First-principles data

At the DFT-r2SCAN level, Zr4C2Bi (R-3m) shows a ρ of 7.75 g cm⁻³.